DFT results

crystal, space group, system, functional, remark, result
ordered In0.8Ga0.2P0.8Sb0.2, Imm2, under an applied pressure of 1.5 GPa, PET-MAD-S 1.6 (machine-learned potential), -, average volume per atom 26 A^3/atom
TiAl3-type VPt3, -, -0.75% uniaxial strain parallel to [110], HSE06, without LO-TO splitting, highest optical phonon frequency at Γ 215 1/cm